formula	space group	functional	E_surf [J m⁻²]	expt.
Zr (0001)	R-3m, rhombohedral	r2SCAN+D4	1.7	Zr (α (hcp), P63/mmc): mean surface energy 1.9 J/m²
TiZrS₆ (102)	Pm, monoclinic	r2SCAN+rVV10	0.3	-